Calculated properties

single Sb adatom on the Al(110) surface; r2SCAN+rVV10; shortest interatomic distance to Al at the equilibrium adsorption site (lowest in energy): 2.85 Å; adsorption height at the most stable site, measured from the clean surface's topmost atom: 1.49 Å; net atomic charge from Bader analysis at the most stable site: -1.26 e; absolute Hirshfeld spin moment of the adatom at its most stable site: 0.00 μ_B
Pd_1 on clean NiAl(110); r2SCAN+rVV10; adatom–Al bond length (shortest) at the lowest-barrier diffusion transition state: 2.32 Å; saddle-point height over the outermost atom of the clean surface, lowest-energy hopping path: 1.74 Å; Bader charge in the transition state (TS) of the easiest hop: -0.71 e; magnitude of the adatom's Hirshfeld magnetic moment (spin only) at the easiest hop's transition state: 0.00 μ_B